Computed values

| Crystal | Space group | Method | Calculated density [g/cm3] | E$_{hull}$ (compound itself excluded from the hull) [meV atom⁻¹] | E$_{coh}$ per atom [eV per atom] |
|---|---|---|---|---|---|
| BeBr$_{3}$K | No. 71 | r2SCAN+rVV10 | 3.30 | 20 | 3.34 |